Calculated properties

| Crystal | Space group | System | Functional | Substitutional energy [eV] |
|---|---|---|---|---|
| monoclinic La₄GePTe₂ | P2/m, No. 10 | sulfur-for-phosphorus substitution (SP), site fraction 1/4 | SevenNet-l3i5 (machine-learned potential) | -0.94 |